Calculated properties

adsorption system of SiCl4 on hydroxylated TiO2(001) (anatase), 4.7 terminal OH nm^-2, molecularly adsorbed at 0.78 per nm²; r2SCAN+rVV10 (remark: the real surface's reconstruction is left out); d_min(Cl_ads-Ti_surf): 2.48 Å; d_min(Si_ads-O_surf): 1.65 Å; minimum H-bond length, surface O-H···Cl (H···acceptor distance): 2.41 Å; largest change in d(Si–Cl) from the free to the adsorbed molecule: 0.259 Å
SiCl4 adsorbed on bare TiN(100), coverage 0.86 per nm², intact; r2SCAN+rVV10 (remark: at best metastable, as a reacted form is lower in r2SCAN+rVV10); d_min(Cl_ads-Ti_surf): 2.60 Å; d_min(Si_ads-N_surf): 1.71 Å; largest change in d(Si–Cl) from the free to the adsorbed molecule: 0.201 Å